Calculated properties

| compound | system | theory | remark | result |
|---|---|---|---|---|
| wurtzite Al0.67Sc0.33N(0001) capacitor with short-circuited Mo(110) electrodes | 8 cation planes thick, ordered alloy with zigzag chains of the rarer cation, bcc Mo strained to fit the film, abrupt single-domain model, with Al in place of the metal of the electrode's first plane at its top interface, polarized toward the top interface, planes counted from the interface that the polarization points away from | r2SCAN+rVV10 | not checked against measurements; an electrode reconstructed | out-of-plane polar offset Δz(cation–anion) at cation plane 7 0.50 Å; out-of-plane polar offset Δz(cation–anion) at cation plane 8 0.55 Å |
| shorted metal/ferroelectric/metal capacitor with a tetragonal BaTiO3 (001) film (space group P4mm) between a SrO-ended SrRuO3(001) bottom contact and an Al(001) top contact | 17-cation-plane film with TiO2 terminations, cubic-perovskite SrRuO3 and fcc Al matched to the film in-plane lattice, sharp interfaces, single domain, P pointing toward the bottom interface, planes counted from the top | r2SCAN+rVV10 | not checked against measurements; an electrode reconstructed | out-of-plane polar offset Δz(cation–anion) at cation plane 7 0.16 Å; out-of-plane polar offset Δz(cation–anion) at cation plane 8 0.14 Å; out-of-plane polar offset Δz(cation–anion) at cation plane 9 0.16 Å; out-of-plane polar offset Δz(cation–anion) at cation plane 10 0.14 Å; out-of-plane polar offset Δz(cation–anion) at cation plane 11 0.15 Å; out-of-plane polar offset Δz(cation–anion) at cation plane 12 0.14 Å |